LaNiAuGa2 (P4/nmm)
functional: r²SCAN
5d-projected electron count per La site in the occupied bands: 2.2
lanthanum 5d band centre (filled states only, Fermi level at zero): -2.46 eV
4f-projected electron count per La site in the occupied bands: 0.2
lanthanum 4f band centre (filled states only, Fermi level at zero): -1.71 eV
3d-projected electron count per Ni site in the occupied bands: 8.9
nickel 3d band centre (filled states only, Fermi level at zero): -1.76 eV

CeFeGe3 (#107)
functional: r²SCAN
5d-projected electron count per Ce site in the occupied bands: 2.3
cerium 5d band centre (filled states only, Fermi level at zero): -3.12 eV
4f-projected electron count per Ce site in the occupied bands: 1.2
cerium 4f band centre (filled states only, Fermi level at zero): -0.44 eV
3d-projected electron count per Fe site in the occupied bands: 7.0
iron 3d band centre (filled states only, Fermi level at zero): -2.03 eV

Ni3Mn2Nb(PO4)6 (#1)
functional: r2SCAN+U
3p-projected electron count per P site in the occupied bands: 1.0
centroid of the occupied P 3p PDOS (E_VBM = 0): -5.45 eV
2p-projected electron count per O site in the occupied bands: 5.0
centroid of the occupied O 2p PDOS (E_VBM = 0): -3.39 eV

Ti2MnCo9 (#160)
functional: r²SCAN
3d-projected electron count per Ti site in the occupied bands: 3.0
titanium 3d band centre (filled states only, Fermi level at zero): -2.54 eV
3d-projected electron count per Mn site in the occupied bands: 5.7
manganese 3d band centre (filled states only, Fermi level at zero): -2.27 eV
3d-projected electron count per Co site in the occupied bands: 7.8
cobalt 3d band centre (filled states only, Fermi level at zero): -2.42 eV

Ba5As3H (#193)
functional: r2SCAN+rVV10
5p-projected electron count per Ba site in the occupied bands: 6.0
centroid of the occupied Ba 5p PDOS (E_VBM = 0): -13.69 eV
4s-projected electron count per As site in the occupied bands: 1.8
centroid of the occupied As 4s PDOS (E_VBM = 0): -9.30 eV
4p-projected electron count per As site in the occupied bands: 4.9
centroid of the occupied As 4p PDOS (E_VBM = 0): -1.37 eV

Li4CaB10O16(OH)4 (#30)
functional: r²SCAN
1s-projected electron count per H site in the occupied bands: 0.3
centroid of the occupied H 1s PDOS (E_VBM = 0): -6.39 eV
2p-projected electron count per B site in the occupied bands: 1.1
centroid of the occupied B 2p PDOS (E_VBM = 0): -5.28 eV
2p-projected electron count per O site in the occupied bands: 5.0
centroid of the occupied O 2p PDOS (E_VBM = 0): -3.16 eV

La4OsRhCl2 (#10)
functional: r2SCAN+rVV10
5d-projected electron count per La site in the occupied bands: 2.0
lanthanum 5d band centre (filled states only, Fermi level at zero): -2.10 eV
4f-projected electron count per La site in the occupied bands: 0.2
lanthanum 4f band centre (filled states only, Fermi level at zero): -1.94 eV
5d-projected electron count per Os site in the occupied bands: 7.1
osmium 5d band centre (filled states only, Fermi level at zero): -1.82 eV

NiRhAuSn (#216)
functional: r²SCAN
3d-projected electron count per Ni site in the occupied bands: 9.0
nickel 3d band centre (filled states only, Fermi level at zero): -1.47 eV
4d-projected electron count per Rh site in the occupied bands: 8.6
rhodium 4d band centre (filled states only, Fermi level at zero): -2.45 eV
5d-projected electron count per Au site in the occupied bands: 9.7
gold 5d band centre (filled states only, Fermi level at zero): -4.91 eV

Ba12Ga7O (R-3)
functional: r²SCAN
2p-projected electron count per O site in the occupied bands: 5.3
oxygen 2p band centre (filled states only, Fermi level at zero): -3.73 eV

Ba3Cr2PuO9 (#164)
functional: r2SCAN+U
5p-projected electron count per Ba site in the occupied bands: 5.9
centroid of the occupied Ba 5p PDOS (E_VBM = 0): -11.08 eV
3d-projected electron count per Cr site in the occupied bands: 4.1
centroid of the occupied Cr 3d PDOS (E_VBM = 0): -2.36 eV
6d-projected electron count per Pu site in the occupied bands: 1.8
centroid of the occupied Pu 6d PDOS (E_VBM = 0): -4.22 eV

YPd6Cu5 (#65)
functional: r²SCAN
4d-projected electron count per Y site in the occupied bands: 2.1
yttrium 4d band centre (filled states only, Fermi level at zero): -3.02 eV
4d-projected electron count per Pd site in the occupied bands: 9.4
palladium 4d band centre (filled states only, Fermi level at zero): -2.76 eV
3d-projected electron count per Cu site in the occupied bands: 9.8
copper 3d band centre (filled states only, Fermi level at zero): -2.21 eV

CuFeCr4S8 (#216)
functional: r²SCAN
3d-projected electron count per Cu site in the occupied bands: 9.7
centroid of the occupied Cu 3d PDOS (E_VBM = 0): -1.87 eV
3d-projected electron count per Fe site in the occupied bands: 6.2
centroid of the occupied Fe 3d PDOS (E_VBM = 0): -4.22 eV
3d-projected electron count per Cr site in the occupied bands: 4.7
centroid of the occupied Cr 3d PDOS (E_VBM = 0): -2.41 eV

Cu2InF8 (I422)
functional: r²SCAN
2p-projected electron count per F site in the occupied bands: 5.6
fluorine 2p band centre (filled states only, Fermi level at zero): -3.48 eV

Os3H2C8O8S2 (#15)
functional: r2SCAN+rVV10
5d-projected electron count per Os site in the occupied bands: 6.7
centroid of the occupied Os 5d PDOS (E_VBM = 0): -2.91 eV
1s-projected electron count per H site in the occupied bands: 1.1
centroid of the occupied H 1s PDOS (E_VBM = 0): -3.55 eV
2p-projected electron count per C site in the occupied bands: 2.1
centroid of the occupied C 2p PDOS (E_VBM = 0): -5.96 eV

Ba2LaPaS6 (P21/c)
functional: r2SCAN+rVV10
5f-projected electron count per Pa site in the occupied bands: 1.7
centroid of the occupied Pa 5f PDOS (E_VBM = 0): -0.89 eV
3p-projected electron count per S site in the occupied bands: 4.8
centroid of the occupied S 3p PDOS (E_VBM = 0): -1.28 eV

FrKSnO3 (#15)
functional: r²SCAN
3p-projected electron count per K site in the occupied bands: 6.0
centroid of the occupied K 3p PDOS (E_VBM = 0): -12.29 eV
5s-projected electron count per Sn site in the occupied bands: 0.7
centroid of the occupied Sn 5s PDOS (E_VBM = 0): -5.75 eV
5p-projected electron count per Sn site in the occupied bands: 1.0
centroid of the occupied Sn 5p PDOS (E_VBM = 0): -3.06 eV